Simulation summary

At the MACE-MPA-0+D3(BJ) (machine-learned potential) level, Mg$_5$O$_7$Zn$_2$ in C2/m (+1.5% biaxial strain in the (100) plane) shows a mean atomic volume of 10 Å^3/atom.